Ca2PbBr6 (C2/m) by r2SCAN shifted to the HSE06 gap + spin-orbit coupling → absorption threshold for vertical transitions at α = 1 μm⁻¹ 3.70 eV, computed blueshift of the absorption onset from the bandgap 0.05 eV, absorption threshold for vertical transitions at α = 10 μm⁻¹ 3.94 eV, direct contribution to the absorption coefficient at 589 nm 0.00 per μm, ideal solar cell efficiency for a 0.5 μm thick absorber with direct absorption only 0.5 %
orthorhombic La2 Pd1 Te1 (Cmcm) by r2SCAN+rVV10 → Bader partial charge averaged over La sites 1.43 e, Bader partial charge averaged over Pd sites -1.47 e, Bader partial charge averaged over Te sites -1.39 e
hexagonal Cu2 In1 Zr1 (P6₃/mmc) by r2SCAN → reflectance at 450 nm 47 %, reflectance at 550 nm 53 %, reflectance at 633 nm 55 %, reflectance at 650 nm 54 %
hexagonal Pd1 Sb2 Y2 (P6₃mc) by r2SCAN+rVV10 → small-sphere absorption in water over the 400–700 nm range 15 μm²/μm³, small-sphere absorption in water over the 700–1350 nm range 3.1 μm²/μm³
hexagonal Ir2 Sn1 Zr1 (P6₃/mmc) by r2SCAN → ε2 at 0.5 eV excluding the intraband (Drude) term 36, ε2 at 0.75 eV excluding the intraband (Drude) term 40, ε2 at 1 eV excluding the intraband (Drude) term 20, ε2 at 1.25 eV excluding the intraband (Drude) term 15, ε2 at 1.5 eV excluding the intraband (Drude) term 19, ε2 at 2 eV excluding the intraband (Drude) term 18
Cu2Al2TeSe3 (C2) by r2SCAN → C44 40.7 GPa, C55 27.1 GPa, C66 41.1 GPa, C15 -11.2 GPa, C25 1.4 GPa, C35 11.3 GPa
orthorhombic B2 Hf1 Ni5 O10 (Pnma) by r2SCAN+U → Bader partial charge averaged over Ni sites 1.34 e, Bader partial charge averaged over Hf sites 2.71 e, Bader partial charge averaged over B sites 2.41 e, Bader partial charge averaged over O sites -1.42 e
Hf4Pd7Ga6 (Im-3m) by r2SCAN → ε2 at 0.5 eV excluding the intraband (Drude) term 67, ε2 at 0.75 eV excluding the intraband (Drude) term 48, ε2 at 1 eV excluding the intraband (Drude) term 59, ε2 at 1.25 eV excluding the intraband (Drude) term 38, ε2 at 1.5 eV excluding the intraband (Drude) term 24, ε2 at 2 eV excluding the intraband (Drude) term 13
tetragonal Au1 Co1 Sc2 (P4/mmm) by r2SCAN → mean Bader atomic volume of scandium 11.0 Å³, mean Bader atomic volume of cobalt 21.4 Å³, mean Bader atomic volume of gold 27.9 Å³
C10H19NO6 (P1) by r2SCAN+rVV10 → modulus of rigidity (G) 8.9 GPa, tensile modulus 23.0 GPa, Poisson's ratio 0.29, volumetric mass density 1.54 g/cc, inverse volume compressibility 16.2 GPa, universal elastic anisotropy (AU) 2.5
La2Ni3Zn2 (C2/m) by r2SCAN → Zn 3d electron count per atom (filled states) 9.9, zinc 3d band centre (filled states only, Fermi level at zero) -7.45 eV
monoclinic Br4 Eu1 Ge1 (C2) by r2SCAN+rVV10 → E_f -1.41 eV/atom